Computed values

The (Li_Zn + Na_Zn) complex in B4 ZnO (charge -1, spin 1/2, about C1 symmetry, nucleus: Zn with 4 O at 1.94 to 2.01 Å, 2.01 Å from the atom with the most spin) was studied in PBEsol on HSE06 geometries (remark: the isotropic part lacks core polarization), where its isotropic hyperfine coupling constant of ⁶⁷Zn equals -13.3 MHz and its ⁶⁷Zn anisotropic hyperfine constant b (A∥ = a + 2b) equals 2.52 MHz.